rutile (TiO₂), Ti vacancy, charge -1, spin 1/2, about C1 symmetry, nucleus: Ti with 6 O at 1.77 to 2.14 Å, 2.88 Å from the atom with the most spin
functional: r2SCAN on HSE06 geometries
remark: this charge is never the stable one; the state is in doubt
quadrupole coupling eQVzz/h of ⁴⁷Ti: -34.2 MHz
net spin on the atom (in its Voronoi cell): -0.002 electrons